HISS run on an O vacancy near the interface of monoclinic HfO2(001) on amorphous SiO2, 1.5 Å into the monoclinic HfO2 from interface 1 (remark: one site in one model; the defect moves or rebonds away from this site; its rebonding leaves an atom further out short of a bond; the same calculation in HSE06 missed its lab check) finished: transition level above valence band of monoclinic HfO2 (+2/0) = 4.69 eV, transition level above valence band of monoclinic HfO2 (0/-2) = 6.17 eV